{"formula": "isolated neutral Si–I atom pair", "case": "lowest-energy state found, with respect to the isolated atoms", "xc": "scalar-relativistic ωB97M-V", "remark": "not checked against measurements", "E_int at R = 1.2 Å [eV]": 63.34, "E_int at R = 1.3 Å [eV]": 43.46, "E_int at R = 1.4 Å [eV]": 29.10, "E_int at R = 1.5 Å [eV]": 18.75, "E_int at R = 1.6 Å [eV]": 11.40, "E_int at R = 1.8 Å [eV]": 2.747}
{"formula": "aqueous reaction Al(OH)2(H2O)-OSi(OH)3 + H3PO4 (Al–O cleavage, Al silicate cluster model)", "case": "3 added explicit waters, c(etchant) = 1 mol/L, via initial addition of the new group to the metal", "xc": "r2SCAN-D4/SMD//B3LYP-D4", "remark": "this method missed its lab check; the change with temperature is unreliable; the metal has fewer neighbors than in many solids, so may react far more easily than its film; the metal may hold too few waters; ωB97M-V's barriers on metals are below measured ones; forms with a further bridge, which can be much lower, were left out", "log10 of the per-bond transition state theory rate in s⁻¹ at 80 °C in 1 M etchant": 7.8, "log10 of the per-bond transition state theory rate in s⁻¹ at 160 °C in 1 M etchant": 8.8}
{"formula": "reaction Hdmap* → dmap* + H* on Cu(111)", "case": "Hdmap: 1-dimethylamino-2-propanol, dmap: 1-dimethylamino-2-propoxide", "xc": "optB88-vdW//rev-vdW-DF2", "remark": "not checked against measurements", "energy of reaction with all species adsorbed separately [eV]": -0.27}
{"formula": "gas-phase dissociation SnH2Ph⁻ → SnH2⁻ + Ph", "xc": "ωB97M-V//ωB97X-D3(BJ)", "remark": "not checked against measurements", "fragmentation energy at 0 K [eV]": 3.02}
{"formula": "reaction Ru(cymene)(chd)* + O* → Ru(cyclo[C(CH(CH3)2)CHCHC(CH2)CHCH])(chd)* + OH* on Ru(0001)", "case": "chd: 1,3-cyclohexadiene, cymene: p-cymene", "xc": "harmonic transition-state theory on optB88-vdW//rev-vdW-DF2", "remark": "the same calculation in rev-vdW-DF2 missed its lab check on barriers", "log10 of the forward rate constant in s⁻¹ at 200 °C, per site at unit coverages": -1.1, "log10 of the forward rate constant in s⁻¹ at 300 °C, per site at unit coverages": 1.4, "log10 of the forward rate constant in s⁻¹ at 400 °C, per site at unit coverages": 3.1, "log10 of the backward rate constant in site⁻¹ s⁻¹ at 300 °C and unit coverages": -15.8}
{"formula": "first intermediate species in the splitting of the Sc–O linkage of Sc(OH)F(H2O)–OSc(OH)2(H2O) (a molecular cluster model of Sc2O3) by HCl attack in water", "case": "3 further explicit waters, etchant at 1 mol/L, its parts already together, a path on which the metal first binds the new group; at this point: with the bond whole and a new group other than water on the metal", "xc": "B3LYP-D4/C-PCM", "interatomic distance r(Sc-O) for the bond to the departing group [angstrom]": 2.117, "internuclear separation R(Sc–Cl) of the new bond [angstrom]": 2.510, "entering group–reaction centre–leaving group bond angle [deg]": 165}
{"formula": "gas-phase reaction ZnHMe → ZnH + Me", "xc": "a collision-limit estimate on ωB97M-V//PBE0-D3(BJ)", "remark": "not checked against measurements", "log10 of the upper-bound first-order rate constant (s⁻¹) in the high-pressure limit at 200 °C": -16.8, "log10 of the upper-bound first-order rate constant (s⁻¹) in the high-pressure limit at 300 °C": -10.8, "log10 of the upper-bound first-order rate constant (s⁻¹) in the high-pressure limit at 400 °C": -6.6}
{"formula": "the gas-phase dissociative electron attachment e⁻ + LaBr2(NH2) → LaBr(NH2) + Br⁻", "xc": "B2GP-PLYP-D3(BJ)//ωB97X-D3(BJ)", "remark": "not checked against measurements", "thermodynamic threshold (T = 0 K) [eV]": 1.51}
{"formula": "gas-phase reaction LaCp3 + H2O → LaCp2(OH) + CpH", "xc": "PBE0-D3(BJ)", "imaginary frequency of the transition state (absolute value) [cm-1]": 896, "d(O-H) of the breaking bond in the transition state [angstrom]": 1.403, "d(La-C) of the breaking bond in the transition state [angstrom]": 3.112, "d_TS(C-H), forming bond [angstrom]": 1.285, "d_TS(La-O), forming bond [angstrom]": 2.333}
{"formula": "phenol adsorbed on α-cristobalite SiO2(101) with 2.4 OSiMe3 and 2.4 OH per nm²", "case": "molecularly adsorbed at 0.61 per nm²", "xc": "RPBE-D3//r2SCAN+rVV10", "remark": "not checked against measurements; distant slab atoms move, so it may depend on the cell's size; one of several forms of this termination", "E_slab+ads − E_slab − E_ads,free [eV]": -0.76}
{"formula": "non-crystalline silicon oxycarbide containing 9 atom % C but no H (simulation cell Si42C10O64)", "case": "one Cl2 molecule", "xc": "r2SCAN on r2SCAN+rVV10 geometries", "remark": "not checked against measurements; the glass is a bond-switching model; for the intact gas, which may also react with the glass; may be too low, as a cell with no path isn't counted; in some cells the top is approximate, as no saddle converged", "gas permeation barrier, taken as the maximum insertion energy along the easiest path through the glass with respect to the free gas (median of 4 supercells) [eV]": 1.25, "energy barrier for diffusion along the easiest path through the glass (highest point minus lowest-energy site, median of 4 supercells) [eV]": 1.48}
{"formula": "the gas-phase reaction W(O)HCl3 → WOCl2 + HCl", "xc": "CCSD(T)//PBE0-D3(BJ)", "remark": "not checked against measurements; a ground state's spin is unsure", "reaction enthalpy at 298 K [kJ mol⁻¹]": 148.6}
{"formula": "amorphous phase of In-Ga-Zn-O with 2:1:2 cation stoichiometry", "case": "Ga atom (bonded to 4 O; 3.73 Å from the defect) at an O vacancy holding one H (charge +1; as H on metal; the missing O was bonded to 1 In, 1 Ga and 2 Zn; nearest metals Zn at 2.0 Å, Zn at 2.0 Å, Ga at 2.2 Å, In at 2.9 Å and Zn at 3.1 Å)", "xc": "HSE06 on r2SCAN geometries", "remark": "such values missed their lab check; a learned potential made the glass; includes a lasting rearrangement of the glass", "⁷¹Ga quadrupolar coupling constant C_Q [MHz]": -21.9}
{"formula": "amorphous Si3N4 with 4.3 NH2 and 4.3 NH per nm²", "case": "reaction C6H5S* + H2O → PhSH + OH* at a full inhibitor layer of benzenethiol (bound by PhSH + NH2* → C6H5S* + NH3; 3.4 per nm²), 1.16 nm² cell", "xc": "r2SCAN+rVV10", "remark": "one patch of a glass that a learned potential made; the slab has a lower form", "transition-state Bader charge of the reacting Si atom [e]": 3.10, "transition-state Bader charge of the reacting S atom [e]": -0.46, "transition-state Bader charge of the reacting O atom [e]": -1.34, "transition-state Bader charge of the reacting H atom [e]": 0.57}
{"formula": "gaseous BF3(py)⁻", "case": "doublet, anion of: trifluoro(pyridine)boron", "xc": "ωB97X-D3(BJ)", "B(center)–F(ligand) distance [angstrom]": 1.410, "B–N interatomic distance [angstrom]": 1.556, "narrowest F–B–F angle [deg]": 109, "largest F–B–F bond angle [deg]": 111, "smallest fluorine–boron–nitrogen angle [deg]": 109, "maximum F-B-N angle [deg]": 110}
{"formula": "wurtzite GaN", "sg": "P63mc, #186", "case": "substitutional Cu on the Ga site (Cu_Ga), overall spin moment 3 μB when the defect charge is +1, 2 μB when it is 0", "xc": "HISS", "remark": "the carrier changes its orbital on the way; such barriers missed their lab check, and real ones can be far lower", "classical hole capture barrier at charge 0 from the configuration coordinate diagram [eV]": 0.00, "Marcus barrier for hole capture in charge state 0 [eV]": 0.00}
{"formula": "isolated neutral Y–Bi atom pair", "case": "lowest-energy state found, with respect to the isolated atoms", "xc": "scalar-relativistic r2SCAN", "remark": "not checked against measurements", "E_int at R = 0.35 Å [eV]": 10900.2, "E_int at R = 0.4 Å [eV]": 7515.3, "E_int at R = 0.45 Å [eV]": 5270.6, "E_int at R = 0.5 Å [eV]": 3779.5, "E_int at R = 0.6 Å [eV]": 2091.9, "E_int at R = 0.7 Å [eV]": 1235.7}
{"formula": "one N atom replacing one O atom in a-InGaZnO4 at a reduced density of 5.24 g/cm³", "case": "charge +1, as N bonded to an O, with O bonded to Ga at 1.94 Å, In at 2.20 Å, and N bonded to Ga at 1.93 Å, Ga at 1.95 Å, Zn at 2.00 Å", "xc": "r2SCAN", "remark": "a learned potential made the glass", "interatomic distance of the O–N bond [angstrom]": 1.585, "ω_max of the defect (harmonic, host fixed) [cm-1]": 779, "Bader charge on that O atom [e]": -0.85, "Bader charge on that N atom [e]": -0.97}
{"formula": "amorphous In-Ga-Zn oxide (In:Ga:Zn = 1:1:4)", "case": "O atom (bonded to 1 Ga and 3 Zn; 3.77 Å from the defect) at interstitial H (charge -1; as H on metal; nearest metals Zn at 1.7 Å, Zn at 1.8 Å, Zn at 2.2 Å, Zn at 2.7 Å and Zn at 2.9 Å)", "xc": "r2SCAN", "remark": "such values missed their lab check; a learned potential made the glass; usually not the lowest form at this charge", "¹⁷O C_Q [MHz]": -2.73, "quadrupolar asymmetry": 0.64}
{"formula": "short-circuited Ru(0001)/Hf0.5Zr0.5O2(111)/Ru(0001) capacitor with a polar Pca2_1 film", "case": "6 cation planes thick, ordered alloy, at -1% biaxial strain, hcp Ru strained to fit the film, abrupt single-domain model, polarization counted from cubic fluorite, planes counted from the interface that the polarization points away from", "xc": "r2SCAN+rVV10", "remark": "not checked against measurements", "mean QTAIM charge of the cations in cation plane 1 [e]": 2.57, "mean QTAIM charge of the cations in cation plane 2 [e]": 2.67, "mean QTAIM charge of the cations in cation plane 3 [e]": 2.67, "mean QTAIM charge of the cations in cation plane 4 [e]": 2.67, "mean QTAIM charge of the cations in cation plane 5 [e]": 2.67, "mean QTAIM charge of the cations in cation plane 6 [e]": 2.52}
{"formula": "near-interface N vacancy in Si4O5N2/Si(001)", "case": "d = 4.1 Å from interface 1 into a-Si4O5N2, local coordination 3 × Si", "xc": "HSE06", "remark": "one site in one model; shallow levels aren't counted; the defect moves or rebonds away from this site; includes a wider rearrangement of the stack", "q(E_F = E_VBM), Si [e]": 1, "q at E_F = E_CBM of Si [e]": -1}
{"formula": "solution-phase equilibrium [Sn(OH)(H2O)3]⁺ ⇄ [Sn(OH)2(H2O)] + H⁺ + H2O (solvent: water)", "xc": "r2SCAN-D4/SMD//B3LYP-D4 with no outer waters and a literature proton hydration energy", "remark": "the same calculation in ωB97M-V/SMD missed its lab check; the method's mean absolute error on like measurements is 4.0 log units", "acid dissociation exponent at 25 °C": 2.4}
{"formula": "exchange reaction C6H6O2 + [SiO(OH)3]⁻ ⇌ H2O + [Si(C6H4O2)(OH)3]⁻ in aq. solution", "case": "ligand, in any protonation state: catecholate", "xc": "DLPNO-CCSD(T)/CBS//B3LYP-D4 plus ωB97M-V/SMD solvation with no outer waters", "remark": "not checked against measurements, and ωB97M-V/SMD's mean absolute error on binding constants is 8.1 log units", "log10 equilibrium constant (25 °C)": 6.3}
{"formula": "O3 adsorbate on Rh(211)", "xc": "optB88-vdW//rev-vdW-DF2", "remark": "the same calculation in rev-vdW-DF2 missed its lab check on binding energies; some starts fell apart, so it may be short-lived", "harmonic Gibbs free energy of adsorption at 10 Pa and 200 °C [eV]": -1.98, "harmonic Gibbs free energy of adsorption at 10 Pa and 300 °C [eV]": -1.75, "harmonic Gibbs free energy of adsorption at 10 Pa and 400 °C [eV]": -1.52}